Calculated properties

Q: What does HSE06, on the structure from r2SCAN+U give for nickel tantalate (P321)?
A: The high-frequency dielectric constant is 4.88.

Q: What does strained cells' levels (r2SCAN, without spin-orbit coupling) give for pyrite-type MgTe2 (Pa-3) (temperature: 600, bands: hse06, carriers: electrons, doping: 19)?
A: The deformation potential Ξ of the conduction band is 2.2 eV.